tetragonal (P42/nmc) Hf0.5Zr0.5O2 with Mg on 3.12% of the cation sites and compensating vacancies on 1.56% of the O sites, clamped to the polar phase's (111) plane at +3% biaxial strain, in its own lowest orientation, one quasi-random Zr16Hf15MgO63 cell; PBEsol (remark: the same calculation in r2SCAN+rVV10 missed its lab check; the tetragonal cell is distorted, and is tetragonal only on average); mean static permittivity (at fixed strain) 32.3; static permittivity normal to the film (at fixed strain, with its fourfold axis at about 55° to the film's normal) 25.9; lowest principal static permittivity (at fixed strain) 20.7; middle principal static permittivity (at fixed strain) 33.0; highest principal static permittivity (at fixed strain) 43.3